According to AM05, tetragonal CuZnO$_{2}$ [P-4m2] (pressure: 4 GPa) has a density of states within about 0.2 eV of the Fermi energy of 0.877 states/eV per atom and an average v$_{F}$ of 1.714 10⁵ m/s.